Computed values

monoclinic TiK₂Si₆O₁₅ in #4 | r²SCAN | energy above hull 0.0 meV/atom | cohesive energy 6.20 eV/atom | density 2.72 g/cm³; vs experimental value: TiK2Si6O15 (davanite, P-1): density 2.76 g/cm³
Nb3CuN in Cmcm | r²SCAN | resistivity times mean free path along worst axis 18.3 ×10⁻¹⁶ Ω m²